With DFT (PBEsol), we obtain for Co_Ag in AgBC4N4 (silver tetracyanoborate) (P-43m) (substituted fraction x = 1/4) a net spin moment of the cell of 2 μB and a largest spin moment on one atom of 1.724 μB.